Simulation summary

CdZnO2 (space group P3m1), -2.25% biaxial strain in the (0001) plane, other dimensions held
functional: DFT-PBEsol
ΔE vs. the undeformed cell: 11.35 meV per atom
average of the two in-plane principal stresses (tension taken as positive): -5.833 GPa

TeZn, (001) plane strained biaxially by +1%
functional: PET-OMat-S (machine-learned potential)
ΔE vs. the undeformed cell: 0.847 meV per atom
average of the two in-plane principal stresses (tension taken as positive): 0.460 GPa

monoclinic Ba2O9SrTi3 (space group Cm, no. 8), (001) plane strained biaxially by +0.5%
functional: rigid-ion Morse (force field)
remark: doubtful
ΔE vs. the undeformed cell: 0.735 meV per atom
average of the two in-plane principal stresses (tension taken as positive): 1.864 GPa

orthorhombic MoNb (space group Cmm2, no. 35), (001)-plane biaxial strain: -1.5%, cell clamped out of plane
functional: PET-OMAD-S (machine-learned potential)
ΔE vs. the undeformed cell: 10.52 meV per atom
average of the two in-plane principal stresses (tension taken as positive): -7.064 GPa

orthorhombic NbRu2Ti (space group Pmma, no. 51), (001) plane strained biaxially by +1%
functional: PET-OMAD-S (machine-learned potential)
ΔE vs. the undeformed cell: 2.570 meV per atom
average of the two in-plane principal stresses (tension taken as positive): 2.757 GPa

monoclinic Cu5Na3O4 (space group Cm, no. 8), (001) plane strained biaxially by -1.6%
functional: DFT-PBEsol
ΔE vs. the undeformed cell: 1.947 meV per atom

tetragonal GeO2, +2.25% shear, axes [110] and [001]
functional: PET-OMat-S (machine-learned potential)
ΔE vs. the undeformed cell: 2.072 meV per atom
shearing stress (τ): 2.984 GPa

orthorhombic AsNbO10Ta2 (space group Amm2, no. 38), (001) plane strained biaxially by +1.5%
functional: PET-OMat-S+D3(BJ) (machine-learned potential)
ΔE vs. the undeformed cell: 3.742 meV per atom
average of the two in-plane principal stresses (tension taken as positive): 2.444 GPa

trigonal TaTiW2 (space group P-3m1, no. 164), [11-20] axis strained uniaxially by +2%
functional: EAM (force field)
ΔE vs. the undeformed cell: 5.580 meV per atom
stress along the uniaxial loading direction (positive for tension): 5.378 GPa

trigonal C2Cs2Pt (space group P-3m1, no. 164), [0001] axis strained uniaxially by +1.5%
functional: DFT-PBE
ΔE vs. the undeformed cell: 5.000 meV per atom
stress along the uniaxial loading direction (positive for tension): 3.463 GPa

trigonal ordered In0.25Ga0.75Te0.25Se0.75 (space group P3m1, no. 156), (0001)-plane biaxial strain: +3%, cell clamped out of plane
functional: MACE-MPA-0+D3(BJ) (machine-learned potential)
ΔE vs. the undeformed cell: 12.85 meV per atom
average of the two in-plane principal stresses (tension taken as positive): 2.370 GPa

monoclinic Cd6SSe2Te3 (space group Cm, no. 8), (001) plane strained biaxially by -2.25%
functional: Stillinger-Weber (force field)
ΔE vs. the undeformed cell: 8.215 meV per atom
average of the two in-plane principal stresses (tension taken as positive): -1.956 GPa

tetragonal NNbO (space group I41md, no. 109), uniaxial strain ∥ [110]: +2%, transverse dimensions constant
functional: WC
ΔE vs. the undeformed cell: 5.566 meV per atom
stress along the uniaxial loading direction (positive for tension): 6.681 GPa

monoclinic Mo2S10Sn3 (space group C2/m, no. 12), [010] axis strained uniaxially by -1.2%
functional: rev-vdW-DF2
ΔE vs. the undeformed cell: 1.104 meV per atom
stress along the uniaxial loading direction (positive for tension): -1.470 GPa

monoclinic Mo2TaW (space group P2/m, no. 10), (001) plane strained biaxially by -2%
functional: PET-OMAD-S (machine-learned potential)
ΔE vs. the undeformed cell: 13.48 meV per atom
average of the two in-plane principal stresses (tension taken as positive): -6.908 GPa

hexagonal PbPt (space group P63/mmc, no. 194), (10-10) plane strained biaxially by +1%
functional: PET-MAD-S 1.6 (machine-learned potential)
ΔE vs. the undeformed cell: 1.890 meV per atom
average of the two in-plane principal stresses (tension taken as positive): 1.342 GPa